[r²SCAN] KCaF3 [Pnma]: volume = 17 Å³/atom
[PBE] ordered TiTa0.5Nb1.5 [#123], spin polarization neglected: volume = 18 Å³/atom
[HSE06] Pb2ZnF6 [#8]: volume = 15 Å³/atom
[r²SCAN] Bi3SbF12 [#6]: volume = 14 Å³/atom
[r²SCAN] Sm2Au9In3 [#115]: volume = 20 Å³/atom
[r2SCAN+D4] (N2S3)(HSO4) [#2]: volume = 15 Å³/atom
[r2SCAN+rVV10] aluminum niobate (AlNbO4) [#36]: volume = 12 Å³/atom
[PBE] PrCuOSe [P4/nmm]: volume = 18 Å³/atom
[r²SCAN] LiSr2NiH6 [#225]: volume = 11 Å³/atom
[r²SCAN] BaSrSi2O6 [P21]: volume = 15 Å³/atom
[PBE] PbGeTeS [#31]: volume = 28 Å³/atom
[r²SCAN] LaCuSeS [P1]: volume = 22 Å³/atom